Simulation summary

Calculations on Ta2O5 in Pmmn (at 10 GPa) with PBE0 yield a calculated band gap of 4.43 eV. In the lab, Ta2O5 (phase not stated) at ambient pressure shows a band gap of 4.0 eV (approximate). Calculations on AgScSnS4 in #74 with hybrid DFT (HSE06) yield a calculated smallest direct gap of 0.925 eV. With DFT (LDA), we obtain for CsHI2 in #15 a volume of 40.9 Å³/atom. With r²SCAN+SOC, we obtain for Ti2Ir in #140 (cell parameters taken from Zr2Ir) a density of states within about 0.2 eV of the Fermi level of 1.131 states/eV per atom. Calculations on lithium hexachlorohafnate in #162 with DFT (LDA) (remark: without LO-TO splitting) yield a top optical phonon of 360 cm-1. Calculations on ordered Hf0.25Zr0.25Ti0.5TaGe in #38 (at 16 GPa) with DFT (r2SCAN) yield a volume of 16.3 Å³/atom. With TPSS, we obtain for Zr3S4Te2 in #164 (at 6 GPa) a density of states within about 0.2 eV of the Fermi level of 0.265 states/eV per atom. Calculations on Ga2SbTe4 in I4/m with DFT (r2SCAN) yield a volume of 32.9 Å³/atom.